Calculated properties

Ga2GeO5 [Cmcm], Si on Ga's site
functional: HSE06
transition level above valence band (+1/0): 4.53 eV
transition level below conduction band (+1/0): 0.02 eV